Computed values

optB88-vdW on rev-vdW-DF2 geometries gives an ordered monolayer of the phosphonic acid C10H6F17O3P (R-PO(OH)2 → RPO3H* + H*, R = 1H,1H,2H,2H-perfluorodecyl, H* on a surface anion) on pristine MgO(100) (surface density 3.79 molecules per nm², 2 in each cell) (remark: not checked against measurements; protons moved, so the layer isn't quite the equation's product; the molecules pull a cation off the surface, and may etch it) an average reaction energy per adsorbate (uncoated surface and gas as reference, negative = favourable) of -3.79 eV.
rev-vdW-DF2 predicts that an ordered monolayer of the phosphonic acid C18H39O3P (R-PO(OH)2 → RPO3H* + H*, R = octadecyl, H* on a surface anion) on clean rutile TiO2(110) (surface density 2.61 molecules per nm², 1 in each cell) (remark: not checked against measurements; sensitive to the slab's thickness) has an average reaction energy per adsorbate (uncoated surface and gas as reference, negative = favourable) of -3.99 eV and an energy change per unit area on reaction of the gas with the uncoated surface (negative if energy is released) of -10.4 eV/nm².
rev-vdW-DF2 gives an ordered monolayer of the carboxylic acid C12H25NO2 (R-COOH → RCOO* + H*, R = 11-aminoundecyl, H* on a surface anion) on bare (001)-oriented monoclinic WO3 surface (surface density 1.84 molecules per nm², 1 in each cell) (remark: not checked against measurements; protons moved, so the layer isn't quite the equation's product) an average reaction energy per adsorbate (uncoated surface and gas as reference, negative = favourable) of -2.12 eV and an energy change per unit area on reaction of the gas with the uncoated surface (negative if energy is released) of -3.9 eV/nm².
optB88-vdW on rev-vdW-DF2 geometries predicts that an ordered monolayer of the phosphonic acid C11H23O3P (R-PO(OH)2 → RPO3H* + ½ H2, R = undec-10-enyl) on pristine RuAl(110) (surface density 3.19 molecules per nm², 2 in each cell) (remark: not checked against measurements; r2SCAN+rVV10's magnetism here may be an artefact) has an average reaction energy per adsorbate (uncoated surface and gas as reference, negative = favourable) of -3.27 eV.
rev-vdW-DF2 gives an ordered monolayer of the amine C8H19N (R-NH2 → RNH2*, R = octyl) on clean rutile SnO2(110) (surface density 4.66 molecules per nm², 2 in each cell) (remark: not checked against measurements; sensitive to the slab's thickness; not every molecule is bonded to the surface) an average reaction energy per adsorbate (uncoated surface and gas as reference, negative = favourable) of -1.87 eV and an energy change per unit area on reaction of the gas with the uncoated surface (negative if energy is released) of -8.7 eV/nm².
BEEF-vdW on rev-vdW-DF2 geometries predicts that an ordered monolayer of the carboxylic acid C12H22O2 (R-COOH → RCOO* + ½ H2, R = undec-10-enyl) on adsorbate-free Ir(111) surface (surface density 4.49 molecules per nm², 2 in each cell) (remark: not checked against measurements; a thicker slab probably binds a little more strongly) has an average reaction energy per adsorbate (uncoated surface and gas as reference, negative = favourable) of -1.07 eV.
BEEF-vdW on rev-vdW-DF2 geometries gives an ordered monolayer of the amine C4H11N (R-NH2 → RNH2*, R = butyl) on adsorbate-free Re(0001) surface (surface density 4.36 molecules per nm², 2 in each cell) (remark: not checked against measurements) an average reaction energy per adsorbate (uncoated surface and gas as reference, negative = favourable) of -0.87 eV and a work function of the surface without the monolayer of 5.23 eV.
BEEF-vdW on rev-vdW-DF2 geometries predicts that an ordered monolayer of the amine C8H19N (R-NH2 → RNH2*, R = octyl) on bare Al(111) (3.63 molecules per nm², 1 per cell) (remark: not checked against measurements; a thicker slab binds a little more weakly) has an average reaction energy per adsorbate (uncoated surface and gas as reference, negative = favourable) of -0.99 eV.
r2SCAN+rVV10 on rev-vdW-DF2 geometries gives an ordered monolayer of the phosphonic acid C10H6F17O3P (R-PO(OH)2 → RPO3H* + ½ H2, R = 1H,1H,2H,2H-perfluorodecyl) on pristine NiAl(110) (surface density 2.47 molecules per nm², 2 in each cell) (remark: not checked against measurements) an average reaction energy per adsorbate (uncoated surface and gas as reference, negative = favourable) of -3.06 eV and a work function of the surface without the monolayer of 4.85 eV.
BEEF-vdW on rev-vdW-DF2 geometries predicts that an ordered monolayer of the sulfonic acid C10H5F17O3S (R-SO3H → RSO3* + H*, R = 1H,1H,2H,2H-perfluorodecyl, H* on a surface anion) on bare (1-102)-oriented α-Al2O3 substrate (surface density 2.05 molecules per nm², 1 in each cell) (remark: not checked against measurements) has an average reaction energy per adsorbate (uncoated surface and gas as reference, negative = favourable) of -3.67 eV.
optB88-vdW on rev-vdW-DF2 geometries gives an ordered monolayer of the thiol C11H25NS (R-SH → RS* + H*, R = 11-aminoundecyl, H* on a surface anion) on pristine GaN(10-10) (surface density 4.06 molecules per nm², 2 in each cell) (remark: not checked against measurements) an average reaction energy per adsorbate (uncoated surface and gas as reference, negative = favourable) of -4.16 eV.
BEEF-vdW on rev-vdW-DF2 geometries predicts that an ordered monolayer of the phosphonic acid C10H6F17O3P (R-PO(OH)2 → RPO3* + H2, R = 1H,1H,2H,2H-perfluorodecyl) on adsorbate-free Rh(111) surface (surface density 2.68 molecules per nm², 1 in each cell) (remark: not checked against measurements) has an average reaction energy per adsorbate (uncoated surface and gas as reference, negative = favourable) of -1.25 eV and a work function of the surface without the monolayer of 5.36 eV.
r2SCAN+rVV10 on rev-vdW-DF2 geometries predicts that an ordered monolayer of the sulfonic acid C18H38O3S (R-SO3H → RSO3* + ½ H2, R = octadecyl) on bare Au(111) (3.43 molecules per nm², 1 per cell) (remark: not checked against measurements; without the herringbone reconstruction) has an average reaction energy per adsorbate (uncoated surface and gas as reference, negative = favourable) of -1.60 eV and a work function of the surface without the monolayer of 5.26 eV.
optB88-vdW on rev-vdW-DF2 geometries predicts that an ordered monolayer of the thiol C4H10S (R-SH → RS* + H*, R = butyl, H* on a surface anion) on bare hexagonal La2O3(0001) (3.74 molecules per nm², 2 per cell) (remark: not checked against measurements; includes a rearrangement of the surface) has an average reaction energy per adsorbate (uncoated surface and gas as reference, negative = favourable) of -1.79 eV.
rev-vdW-DF2 predicts that an ordered monolayer of the thiol C11H24S (R-SH → RS* + ½ H2, R = undecyl) on adsorbate-free Ta(110) surface (surface density 4.35 molecules per nm², 1 in each cell) (remark: not checked against measurements) has an average reaction energy per adsorbate (uncoated surface and gas as reference, negative = favourable) of -3.61 eV, an energy change per unit area on reaction of the gas with the uncoated surface (negative if energy is released) of -15.7 eV/nm² and a work function of the surface without the monolayer of 4.98 eV.
rev-vdW-DF2 gives an ordered monolayer of the amine C18H39N (R-NH2 → RNH2*, R = octadecyl) on clean wurtzite ZnO(10-10) (surface density 3.98 molecules per nm², 2 in each cell) (remark: not checked against measurements) an average reaction energy per adsorbate (uncoated surface and gas as reference, negative = favourable) of -2.83 eV and an energy change per unit area on reaction of the gas with the uncoated surface (negative if energy is released) of -11.2 eV/nm².